DFT results

| Compound | Space group | Case | Functional | Result |
|---|---|---|---|---|
| CdY2S4 thiospinel | - | - | PET-MAD-S 1.6+D3(BJ) (machine-learned potential) | enthalpy of formation -2.0 eV atom⁻¹ |
| Hf4N3 | I4/mmm, No. 139 | (001) in-plane biaxial strain of +0.5% | DFT (PBEsol) | atomic volume 13 Å³/atom |